Computed values

r²SCAN+rVV10 run on rhombohedral K₂PbSnBr₆ (R3), 119Sn Mössbauer spectrum finished: δ(Sn) relative to CaSnO₃ or SnO₂ = 4.16 mm/s, tin quadrupole splitting Δ = -0.01 mm/s, electric field gradient V_zz at Sn = 0.145 ×10²¹ V/m², EFG asymmetry parameter η at the Sn site = 0.00
r²SCAN+rVV10 run on tetragonal barium tetrafluorostannate (BaSnF₄) (P4/nmm), 119Sn Mössbauer spectrum finished: δ(Sn) relative to CaSnO₃ or SnO₂ = 3.23 mm/s, tin quadrupole splitting Δ = 2.15 mm/s, electric field gradient V_zz at Sn = -26.0 ×10²¹ V/m², EFG asymmetry parameter η at the Sn site = 0.00
r²SCAN+rVV10 run on monoclinic Cs₂SnPoSe₂ (C2/m), 119Sn Mössbauer spectrum finished: δ(Sn) relative to CaSnO₃ or SnO₂ = 1.70 mm/s, tin quadrupole splitting Δ = 1.22 mm/s, electric field gradient V_zz at Sn = -13.5 ×10²¹ V/m², EFG asymmetry parameter η at the Sn site = 0.74
r²SCAN run on hexagonal CaYNi₄Sn₂ (P6̄m2), 119Sn Mössbauer spectrum finished: δ(Sn) relative to CaSnO₃ or SnO₂ = 1.51 mm/s, tin quadrupole splitting Δ = -1.63 mm/s, electric field gradient V_zz at Sn = 19.7 ×10²¹ V/m², EFG asymmetry parameter η at the Sn site = 0.00
r²SCAN run on tetragonal Zn₂SnS₄ (I4̄2m), 119Sn Mössbauer spectrum finished: δ(Sn) relative to CaSnO₃ or SnO₂ = 1.36 mm/s, tin quadrupole splitting Δ = 0.13 mm/s, electric field gradient V_zz at Sn = -1.53 ×10²¹ V/m², EFG asymmetry parameter η at the Sn site = 0.00
r²SCAN run on orthorhombic Ag₅Au₆Sn (Immm), 119Sn Mössbauer spectrum finished: δ(Sn) relative to CaSnO₃ or SnO₂ = 2.11 mm/s, tin quadrupole splitting Δ = -0.11 mm/s
r²SCAN run on monoclinic K₂Cr₂SnS₆ (C2/m), 119Sn Mössbauer spectrum finished: δ(Sn) relative to CaSnO₃ or SnO₂ = 1.23 mm/s, tin quadrupole splitting Δ = 0.23 mm/s, electric field gradient V_zz at Sn = -2.57 ×10²¹ V/m², EFG asymmetry parameter η at the Sn site = 0.70
r²SCAN+rVV10 run on rhombohedral Ba₂PdSn (R3m), 119Sn Mössbauer spectrum finished: δ(Sn) relative to CaSnO₃ or SnO₂ = 1.91 mm/s, tin quadrupole splitting Δ = 0.16 mm/s, electric field gradient V_zz at Sn = -1.93 ×10²¹ V/m², EFG asymmetry parameter η at the Sn site = 0.00
r²SCAN+rVV10 run on SnTe2 (Ibam), 119Sn Mössbauer spectrum finished: δ(Sn) relative to CaSnO₃ or SnO₂ = 1.87 mm/s, tin quadrupole splitting Δ = -0.16 mm/s, electric field gradient V_zz at Sn = 1.97 ×10²¹ V/m², EFG asymmetry parameter η at the Sn site = 0.23
r²SCAN run on orthorhombic Tb₂SnS₅ (Pbam), 119Sn Mössbauer spectrum finished: δ(Sn) relative to CaSnO₃ or SnO₂ = 1.22 mm/s, tin quadrupole splitting Δ = -0.28 mm/s, electric field gradient V_zz at Sn = 3.13 ×10²¹ V/m², EFG asymmetry parameter η at the Sn site = 0.68
r²SCAN run on tetragonal SrMgGaSn₂ (I4̄m2), 119Sn Mössbauer spectrum finished: δ(Sn) relative to CaSnO₃ or SnO₂ = 2.21 mm/s, tin quadrupole splitting Δ = 1.57 mm/s, electric field gradient V_zz at Sn = -18.4 ×10²¹ V/m², EFG asymmetry parameter η at the Sn site = 0.40
r²SCAN run on monoclinic CaIrZnSn (C2/m), 119Sn Mössbauer spectrum finished: δ(Sn) relative to CaSnO₃ or SnO₂ = 1.76 mm/s, tin quadrupole splitting Δ = -1.23 mm/s, electric field gradient V_zz at Sn = 14.7 ×10²¹ V/m², EFG asymmetry parameter η at the Sn site = 0.25
r²SCAN run on ScIrSn (P63/mmc), 119Sn Mössbauer spectrum finished: δ(Sn) relative to CaSnO₃ or SnO₂ = 1.51 mm/s, tin quadrupole splitting Δ = -2.20 mm/s, electric field gradient V_zz at Sn = 26.6 ×10²¹ V/m², EFG asymmetry parameter η at the Sn site = 0.00
r²SCAN+rVV10 run on monoclinic SnVSe₄ (C2/m), 119Sn Mössbauer spectrum finished: δ(Sn) relative to CaSnO₃ or SnO₂ = 1.66 mm/s, tin quadrupole splitting Δ = -0.23 mm/s, electric field gradient V_zz at Sn = 2.66 ×10²¹ V/m², EFG asymmetry parameter η at the Sn site = 0.62
r²SCAN run on orthorhombic YCuSnSe₂S (Cmcm), 119Sn Mössbauer spectrum finished: δ(Sn) relative to CaSnO₃ or SnO₂ = 4.01 mm/s, tin quadrupole splitting Δ = 0.35 mm/s, electric field gradient V_zz at Sn = -4.24 ×10²¹ V/m², EFG asymmetry parameter η at the Sn site = 0.15
r²SCAN+rVV10 run on monoclinic La₄SnAsSe₂ (P2/m), 119Sn Mössbauer spectrum finished: δ(Sn) relative to CaSnO₃ or SnO₂ = 2.01 mm/s, tin quadrupole splitting Δ = 0.08 mm/s, electric field gradient V_zz at Sn = -0.91 ×10²¹ V/m², EFG asymmetry parameter η at the Sn site = 0.76
r²SCAN+rVV10 run on BaSnOTe (Pnma), 119Sn Mössbauer spectrum finished: δ(Sn) relative to CaSnO₃ or SnO₂ = 2.97 mm/s, tin quadrupole splitting Δ = 2.43 mm/s, electric field gradient V_zz at Sn = -29.3 ×10²¹ V/m², EFG asymmetry parameter η at the Sn site = 0.04
r²SCAN+rVV10 run on rhombohedral Y₂SnSe (R3̄m), 119Sn Mössbauer spectrum finished: δ(Sn) relative to CaSnO₃ or SnO₂ = 1.91 mm/s, tin quadrupole splitting Δ = 0.23 mm/s, electric field gradient V_zz at Sn = -2.79 ×10²¹ V/m², EFG asymmetry parameter η at the Sn site = 0.00
r²SCAN+rVV10 run on triclinic C₁₄H₂₀BClFeOSn (P1̄), 119Sn Mössbauer spectrum finished: δ(Sn) relative to CaSnO₃ or SnO₂ = 1.33 mm/s, tin quadrupole splitting Δ = -3.67 mm/s, electric field gradient V_zz at Sn = 44.3 ×10²¹ V/m², EFG asymmetry parameter η at the Sn site = 0.05
r²SCAN run on tetragonal YSc₂SnN (P4/mmm), 119Sn Mössbauer spectrum finished: δ(Sn) relative to CaSnO₃ or SnO₂ = 1.61 mm/s, tin quadrupole splitting Δ = -0.50 mm/s, electric field gradient V_zz at Sn = 6.07 ×10²¹ V/m², EFG asymmetry parameter η at the Sn site = 0.00
r²SCAN run on tetragonal CrAuSn₄ (P4/mcc), 119Sn Mössbauer spectrum finished: δ(Sn) relative to CaSnO₃ or SnO₂ = 2.40 mm/s, tin quadrupole splitting Δ = 1.04 mm/s, electric field gradient V_zz at Sn = -12.5 ×10²¹ V/m², EFG asymmetry parameter η at the Sn site = 0.12
r²SCAN+rVV10 run on AgAu2SnTe4 (I-42m), 119Sn Mössbauer spectrum finished: δ(Sn) relative to CaSnO₃ or SnO₂ = 2.14 mm/s, tin quadrupole splitting Δ = 0.00 mm/s, electric field gradient V_zz at Sn = -0.021 ×10²¹ V/m², EFG asymmetry parameter η at the Sn site = 0.00
r²SCAN+rVV10 run on rhombohedral TlCo₂SnCl₈ (R3̄), 119Sn Mössbauer spectrum finished: δ(Sn) relative to CaSnO₃ or SnO₂ = 2.74 mm/s, tin quadrupole splitting Δ = 0.06 mm/s, electric field gradient V_zz at Sn = -0.77 ×10²¹ V/m², EFG asymmetry parameter η at the Sn site = 0.00
r²SCAN run on hexagonal Mg₃Ag₃Sn (P6₃/m), 119Sn Mössbauer spectrum finished: δ(Sn) relative to CaSnO₃ or SnO₂ = 2.11 mm/s, tin quadrupole splitting Δ = 0.57 mm/s, electric field gradient V_zz at Sn = -6.90 ×10²¹ V/m², EFG asymmetry parameter η at the Sn site = 0.00